VAu5BeSb3 (space group Fmmm) was studied in r2SCAN+rVV10, where its maximum on-site magnetic moment equals 1.59 μ_B, its spontaneous magnetization equals 0.00 T, its spin polarization ratio at the Fermi energy (absolute value) equals 0.00 % and its energy advantage of parallel spin alignment over the best alternative arrangement equals -129 meV per magnetic atom.
BaHf5Sn3 (space group Cmcm) was studied in r2SCAN, where its maximum on-site magnetic moment equals 0.21 μ_B, its spontaneous magnetization equals 0.01 T and its spin polarization ratio at the Fermi energy (absolute value) equals 12 %.
Li2SrCr2Se5 (space group P2/c) was studied in r2SCAN (remark: the magnetic order is undecided), where its maximum on-site magnetic moment equals 3.00 μ_B, its spontaneous magnetization equals 0.33 T and its energy advantage of parallel spin alignment over the best alternative arrangement equals 0.0 meV per magnetic atom.
MgVO2 (space group C2/m) was studied in r2SCAN+U, where its maximum on-site magnetic moment equals 2.17 μ_B, its spontaneous magnetization equals 0.00 T and its energy advantage of parallel spin alignment over the best alternative arrangement equals -237 meV per magnetic atom.
Within r2SCAN, MnAuSi2 (space group C2/m) is found to have a maximum on-site magnetic moment of 1.11 μ_B, a spontaneous magnetization of 0.00 T, a spin polarization ratio at the Fermi energy (absolute value) of 0.00 % and an energy advantage of parallel spin alignment over the best alternative arrangement of -20 meV per magnetic atom.
Within r2SCAN+rVV10, La2CuMnO6 (space group P-1) is found to have a maximum on-site magnetic moment of 2.56 μ_B, a spontaneous magnetization of 0.00 T and an energy advantage of parallel spin alignment over the best alternative arrangement of -8 meV per magnetic atom.
Within r2SCAN, NbFe2C2 (space group P-3m1) is found to have a maximum on-site magnetic moment of 1.98 μ_B, a spontaneous magnetization of 0.00 T, a spin polarization ratio at the Fermi energy (absolute value) of 0.00 % and an energy advantage of parallel spin alignment over the best alternative arrangement of -43 meV per magnetic atom.
Ru2IrO5 (space group Pmn2_1) was studied in r2SCAN, where its maximum on-site magnetic moment equals 0.54 μ_B, its spontaneous magnetization equals 0.00 T, its spin polarization ratio at the Fermi energy (absolute value) equals 0.00 % and its energy advantage of parallel spin alignment over the best alternative arrangement equals -11 meV per magnetic atom.